First-principles data

diamond cubic Si [Fd-3m], Al on Si's site next to interstitial Ni, net spin 1 μB at charge 0 and 0 μB at charge -1 by r²SCAN (remark: other motions may carry the capture; such barriers missed their lab check, and real ones can be far lower) => Marcus activation energy for electron capture by the defect in charge state 0 0.22 eV
alpha-quartz SiO2 [P3221], S on O's site next to Sn on Si's site, net spin 1 μB at charge +3 and 0 μB at charge +2, in a metastable form at charge +3 by r²SCAN (remark: it has rearranged away from the named sites; one charge is never the lowest (negative U); an unsure charge correction; one charge would lose its carrier to a band; from an extrapolated curve; such barriers missed their lab check, and real ones can be far lower) => activation barrier for capture of a hole at charge +2, Marcus model 0.63 eV
beta-Ga2O3 [C2/m], Se on O's site, on the O site with 3 Ga neighbours at a mean 1.91 Å, net spin 0 μB at charge +2 and 1 μB at charge +1 by r²SCAN (remark: a lower electronic state was found; one charge is never the lowest (negative U); one vibration describes it poorly; the host also self-traps holes; from an extrapolated curve; such barriers missed their lab check, and real ones can be far lower) => activation barrier for capture of a hole at charge +1, Marcus model 0.13 eV
hexagonal lanthanum(III) oxide, lanthanum-site titanium, net magnetization 0 μB (q = +1), 1 μB (q = 0) by HSE06 (remark: the host also self-traps holes; from an extrapolated curve; such barriers missed their lab check, and real ones can be far lower) => activation barrier for capture of a hole at charge 0, Marcus model 1.18 eV